Computed values

| Crystal | System | Method | Remark | Net s spin on the atom (in its PAW sphere) [electrons] | Net p spin on the atom (in its PAW sphere) [electrons] | Net d spin on the atom (in its PAW sphere) [electrons] |
|---|---|---|---|---|---|---|
| low-density non-crystalline InGaZnO4 (mass density 5.53 g/cm³) | In atom (neighbours O at 2.07, 2.09, 2.22, 2.32, 2.35 and 2.39 Å; nearest metal Ga at 2.91 Å; 3.73 Å from the defect) at interstitial H (charge 0; as H on metal; nearest metals Zn at 1.8 Å, Zn at 1.8 Å, Zn at 3.4 Å, Zn at 3.4 Å and Ga at 3.5 Å) | LAK on r²SCAN geometries | a learned potential made the glass; this form is never the stable one in HSE06 | -0.001 | -0.001 | 0.000 |